Simulation summary

(-111) facet of monoclinic HfO2 hydroxylated to 2.3 terminal and 2.3 bridging OH sites per nm², band of the antisymmetric N-C stretch of CH3 bonded to N (one mode per cell) at the reacting site after the step O-H* + SiMe2(NMe2)2 → O-SiMe2(NMe2)* + HNMe2, 1.3 nm² surface cell
functional: PBEsol
remark: not checked against measurements; the product may have lower forms
IIR per cell (E ⊥ surface): 0.0 km/mol